First-principles data

## B19 WIr
PBEsol results
density: 21.22 g/cm³
energy above competing phases: -42 meV/atom
states at Fermi level: 0.60 per eV per atom

## Nb3MoO8 (Cm)
r²SCAN+U+rVV10 results
density: 5.05 g/cm³
energy above competing phases: 120 meV/atom

## monoclinic Y$_{8}$Sc$_{24}$N$_{32}$Cl (C2), without spin polarization
r2SCAN results
density: 4.70 g/cm³
cohesive energy: 6.32 eV/atom
states at Fermi level: 0.055 per eV per atom

## Mg9Si5 (P63/m)
r²SCAN+rVV10 results
density: 2.21 g/cm³
energy above competing phases: 63 meV/atom
cohesive energy: 3.02 eV/atom

## rhombohedral NiPt$_{3}$ (R-3m)
r2SCAN results
density: 18.54 g/cm³
energy above competing phases: 3 meV/atom
cohesive energy: 5.52 eV/atom
states at Fermi level: 0.77 per eV per atom

## hexagonal ThNi$_{2}$ (P6/mmm)
PBEsol results
density: 10.98 g/cm³
energy above competing phases: 49 meV/atom
states at Fermi level: 1.12 per eV per atom

## rhombohedral NaSrBr$_{3}$ (R-3)
r2SCAN results
density: 3.41 g/cm³
energy above competing phases: 27 meV/atom
cohesive energy: 3.52 eV/atom

## orthorhombic FeCoSi (Pnma)
r2SCAN results
density: 7.17 g/cm³
energy above competing phases: 130 meV/atom
cohesive energy: 4.94 eV/atom
states at Fermi level: 0.63 per eV per atom

## N-Nb$_{2}$O$_{5}$
r2SCAN results
density: 4.46 g/cm³
energy above competing phases: -71 meV/atom
cohesive energy: 6.75 eV/atom
measured: Nb2O5 (phase not stated): density = 4.47 g/cm³ (theoretical (fully dense)), cohesive energy = 6.79 eV per atom

## 2H-AgFeO$_{2}$ (P6$_{3}$/mmc)
r²SCAN+U results
density: 6.51 g/cm³
energy above competing phases: -30 meV/atom
measured: AgFeO2 (delafossite, R-3m): density = 6.39 g/cm³ (single crystal, Berman balance in toluene)

## monoclinic HfTi$_{5}$N$_{6}$ (C2/m)
r2SCAN results
density: 7.01 g/cm³
energy above competing phases: 20 meV/atom
cohesive energy: 6.79 eV/atom
states at Fermi level: 0.38 per eV per atom

## orthorhombic CuInSeS (I2$_{1}$2$_{1}$2$_{1}$)
r2SCAN results
density: 5.26 g/cm³
energy above competing phases: 5 meV/atom
cohesive energy: 3.54 eV/atom

## MnIr2 (I41/amd)
r2SCAN results
density: 17.57 g/cm³
energy above competing phases: 31 meV/atom
cohesive energy: 6.12 eV/atom
states at Fermi level: 0.61 per eV per atom

## monoclinic CoSi$_{3}$P$_{3}$ (P2$_{1}$)
r2SCAN results
density: 3.65 g/cm³
energy above competing phases: -6 meV/atom
cohesive energy: 4.45 eV/atom

## rhombohedral NaBiS$_{2}$ (R-3m)
r2SCAN results
density: 5.14 g/cm³
energy above competing phases: -95 meV/atom
cohesive energy: 3.20 eV/atom

## orthorhombic CoCrO$_{4}$ (Cmcm)
r²SCAN+U results
density: 4.07 g/cm³
energy above competing phases: -36 meV/atom
measured: CoCrO4 (phase not stated): density = 4 g/cm³ (298 K)

## orthorhombic ScRhZn (Cmcm)
r2SCAN results
density: 7.14 g/cm³
energy above competing phases: 53 meV/atom
cohesive energy: 4.40 eV/atom
states at Fermi level: 0.55 per eV per atom

## tetragonal ZrTiMo (P4/nmm)
r2SCAN results
density: 7.04 g/cm³
energy above competing phases: 102 meV/atom
cohesive energy: 5.32 eV/atom
states at Fermi level: 1.17 per eV per atom

## Ag6InSb (Pmm2)
r2SCAN results
density: 9.71 g/cm³
energy above competing phases: 59 meV/atom
cohesive energy: 2.77 eV/atom
states at Fermi level: 0.27 per eV per atom

## tetragonal MgBeSe$_{2}$ (I-42d)
r2SCAN results
density: 3.72 g/cm³
energy above competing phases: 44 meV/atom
cohesive energy: 3.80 eV/atom

## rhombohedral Sc$_{4}$GeTe$_{4}$ (R-3m)
r2SCAN results
density: 5.05 g/cm³
energy above competing phases: 49 meV/atom
cohesive energy: 4.52 eV/atom
states at Fermi level: 0.09 per eV per atom

## CuCd16Zn16Te32 (I-4m2), no spin
r²SCAN+rVV10 results
density: 5.76 g/cm³
cohesive energy: 2.51 eV/atom
states at Fermi level: 0.131 per eV per atom

## orthorhombic Mg$_{3}$Hf$_{2}$Ni$_{2}$ (Cmmm)
r2SCAN results
density: 6.91 g/cm³
energy above competing phases: 29 meV/atom
cohesive energy: 4.14 eV/atom
states at Fermi level: 0.41 per eV per atom

## monoclinic Ti$_{3}$SnO$_{7}$ (P2$_{1}$)
r2SCAN results
density: 4.68 g/cm³
energy above competing phases: 32 meV/atom
cohesive energy: 6.33 eV/atom

## tetragonal NdPdPt$_{2}$B (P4mm)
r2SCAN results
density: 13.30 g/cm³
energy above competing phases: 16 meV/atom
states at Fermi level: 0.14 per eV per atom

## orthorhombic BaTeS$_{3}$ (Pnma)
r2SCAN results
density: 4.12 g/cm³
energy above competing phases: -44 meV/atom
cohesive energy: 3.69 eV/atom

## OsPt8Ga7Sn8 (F-43m)
r2SCAN results
density: 11.12 g/cm³
energy above competing phases: 97 meV/atom
cohesive energy: 4.58 eV/atom
states at Fermi level: 0.34 per eV per atom

## tetragonal VNi$_{6}$Ge (P4/mmm)
r2SCAN results
density: 8.98 g/cm³
energy above competing phases: 53 meV/atom
cohesive energy: 4.74 eV/atom
states at Fermi level: 0.92 per eV per atom

## triclinic Y$_{13}$Co$_{2}$ (P-1)
r2SCAN results
density: 4.61 g/cm³
energy above competing phases: 57 meV/atom
cohesive energy: 4.17 eV/atom
states at Fermi level: 1.02 per eV per atom

## tetragonal Ca$_{3}$CePt$_{4}$ (I4/mmm)
r2SCAN results
density: 10.06 g/cm³
energy above competing phases: 32 meV/atom
cohesive energy: 5.13 eV/atom
states at Fermi level: 0.58 per eV per atom

## Ag8Zn3Sc4TiF28 (Pm)
r2SCAN results
density: 4.84 g/cm³
energy above competing phases: 86 meV/atom
cohesive energy: 4.40 eV/atom

## V3O7(OH) (P21/m)
r²SCAN+rVV10 results
density: 3.56 g/cm³
energy above competing phases: 27 meV/atom
cohesive energy: 5.63 eV/atom